DFT results

At the rev-vdW-DF2 level, CH3F* → CH3* + F* on the Al-terminated Ni2Al3(10-11) surface (remark: a structure isn't fully relaxed) shows a C-F distance in the transition state (breaking bond) of 1.81 Å, a magnitude of the transition state's imaginary frequency (rigid slab) of 412 cm-1, a net Bader charge on the adsorbate in the transition state of -0.48 e and a zero-point correction to the forward barrier of -0.10 eV.
At the rev-vdW-DF2 level, CF2C(O)CC(CF3)O(ads) → CF2C(O)CC(CF2)O(ads) + F(ads) on Al/Cu-terminated η2-CuAl(001) in the b < c < a axis setting shows a C-F distance in the transition state (breaking bond) of 1.61 Å, a magnitude of the transition state's imaginary frequency (rigid slab) of 340 cm-1, a net Bader charge on the adsorbate in the transition state of -2.82 e and a zero-point correction to the forward barrier of -0.07 eV.